Calculated properties

evGW0@r2SCAN gives CaGa2P2O7 (R32) (on the lattice of CaGa2As2O7) a theoretical band gap of 6.01 eV.
PBEsol0 predicts that CuAgZnSiSTe3 (P1) (+0.8% biaxial strain in the (001) plane) has a theoretical band gap of 1.67 eV.